First-principles data

Hf$_{2}$Zr$_{2}$O (space group Cmce, No. 64); r²SCAN; B$_{0}$: 135 GPa
URuSb2 (space group P4/nmm); r²SCAN; B$_{0}$: 85 GPa
Lu$_{2}$CoGe$_{6}$ (space group C2/m, No. 12); r²SCAN; B$_{0}$: 103 GPa
ZnTaO$_{3}$ (space group P$\bar{1}$, No. 2); r²SCAN; B$_{0}$: 161 GPa
Sc$_{5}$Ru (space group Cmmm, No. 65); r²SCAN; B$_{0}$: 72 GPa
Ti2GeSi3 (space group C2221); r²SCAN; B$_{0}$: 141 GPa
Mo$_{3}$Al$_{2}$GeSi$_{3}$ (space group C2, No. 5); r2SCAN+rVV10; B$_{0}$: 197 GPa
Sc$_{5}$P$_{4}$Se (space group I4/m, No. 87); r²SCAN; B$_{0}$: 101 GPa
Ti$_{2}$CuSi$_{2}$ (space group C2/m, No. 12); r²SCAN; B$_{0}$: 158 GPa
ScTa2Al4 (space group I4/mmm); r²SCAN; B$_{0}$: 132 GPa
PbZrO$_{4}$ (space group P2/c, No. 13); r²SCAN; B$_{0}$: 150 GPa
GaSe$_{2}$ (space group P$\bar{1}$, No. 2); r2SCAN+D4; B$_{0}$: 22 GPa
NaMg$_{4}$Sn$_{2}$ (space group P4$_{2}$/mnm, No. 136); r²SCAN; B$_{0}$: 35 GPa
Mn$_{2}$VO$_{5}$ (space group Pnma, No. 62); r²SCAN; B$_{0}$: 121 GPa
half-Heusler YPdSb; r²SCAN; B$_{0}$: 96 GPa
Hf$_{2}$GaN (space group P6$_{3}$/mmc, No. 194); r²SCAN; B$_{0}$: 172 GPa
CaFeTeO6 (space group C2); r2SCAN+U; B$_{0}$: 106 GPa
Pd$_{2}$As (space group Cmc2$_{1}$, No. 36); r²SCAN; B$_{0}$: 125 GPa
Cu$_{2}$CdSiTeSe$_{3}$ (space group Cm, No. 8); r2SCAN+rVV10; B$_{0}$: 66 GPa
Ca$_{4}$MgPb$_{3}$ (space group I4/mcm, No. 140); r²SCAN; B$_{0}$: 36 GPa
KCo$_{2}$As$_{2}$ (space group I4/mmm, No. 139); r2SCAN+rVV10; B$_{0}$: 58 GPa
AlAsO3 (space group R-3); r²SCAN; B$_{0}$: 43 GPa
PTeSe$_{3}$ (space group P2$_{1}$/m, No. 11); r2SCAN+rVV10; B$_{0}$: 23 GPa
zircon-type TbAsO$_{4}$; r²SCAN; B$_{0}$: 144 GPa